DFT results

Crystal & Space group & Case & Method & Result \\
\hline
Ga2NP & R3m & (11-20) surface, 5.3 Å film & PBE+D3(BJ) & ionization energy 5.20 eV \\
Co-Fe compound CoFe & Cmmm & (100) facet, 9.9 Å thick & DFT (r2SCAN) & work function 3.76 eV \\
SnSiGe2 & P-4m2 & substitutional gallium on the silicon site (Ga_Si), x_Ga = 25% & DFT (LDA) & density of states within about 0.4 eV of the Fermi level 0.194 states/eV per atom \\
HfTaNbC3 (hafnium tantalum niobium carbide) & I4mm & - & DFT-PBE & energy of formation -0.76 eV/atom \\